Calculated properties

- Li12Nb2Sb2O15(O2) (space group Cm, No. 8), (021)-oriented surface: r2SCAN meta-GGA γ_surf 0.62 J m-2